Computed values

rocksalt titanium mononitride [Fm-3m, no. 225] by DFT-r2SCAN → work of adhesion to the (10−10) face of GaN calculated with the r²SCAN meta-GGA 1.36 J m-2